Calculations on CdBeS₂ (#29) with DFT-HSE06 yield a calculated bandgap energy of 3.61 eV.